Computed values

Task: estimate the r2SCAN+D3(BJ) result for Sn4HfSe10 [No. 164] (+1.5% biaxial strain in the (0001) plane).
Answer: CBM effective mass 0.47 m₀

Task: estimate the vdW-DF-cx result for VB [I41/amd] (at 10 GPa).
Answer: N(E) within ~0.2 eV of EF 0.315 states/eV per atom

Task: estimate the DFT (PBEsol) result for MoBi2O6 [No. 121].
Answer: formation energy per atom -1.61 eV atom⁻¹

Task: estimate the r2SCAN+rVV10 result for NaInSe2 [I-42d] (on the lattice of NaInS2).
Answer: CBM effective mass 0.23 m₀

Task: estimate the DFT (r2SCAN) result for antiperovskite SnBa3O (+3% biaxial strain in the (001) plane).
Answer: E_strained − E_unstrained 13.41 meV per atom and direction-averaged in-plane stress σip (positive for tension) 2.121 GPa

Task: estimate the DFT (r2SCAN) result for CrRbS2O8 [No. 147] (on the lattice of KCrS2O8).
Answer: calculated energy gap 3.04 eV

Task: estimate the hybrid DFT (HSE06) result for gallium(II) sulfide [No. 225].
Answer: N(E) within ~0.2 eV of EF 0.376 states/eV per atom and Fermi velocity averaged over the Fermi surface 9.186 10⁵ m/s

Task: estimate the r2SCAN+D3(BJ) result for carbon diselenide [No. 205].
Answer: volume per atom 30.0 Å^3/atom